First-principles data

rev-vdW-DF2 gives the band of the antisymmetric Si-O stretch of O bonded to C and Si (mixed with the skeletal bend at Si bonded to C and three O; one mode per cell) at the reacting site after the step O-H* + Si(nPr)(OMe)3 → O-Si(nPr)(OMe)2* + MeOH on OH-terminated α-cristobalite SiO<sub>2</sub>(101) with 4.9 single Si-OH groups per nm² (1.6 nm² surface cell) (remark: the product may have lower forms) an avg. bond length (stretching bonds) of 1.656 Å.
rev-vdW-DF2 predicts that the band of the antisymmetric Ge-H stretch of GeH3 bonded to Ge (4 modes per cell) at the reacting site after the step Ge2H6(g) → GeH3* + GeH3* (at neighbouring atoms of two dimers in one row (bare Ge and bare Ge)) on Si(001)-(2×1) slab with the remaining surface sites passivated by hydrogen (2.4 nm² surface cell) (remark: the product may have lower forms) has an avg. bond length (stretching bonds) of 1.542 Å.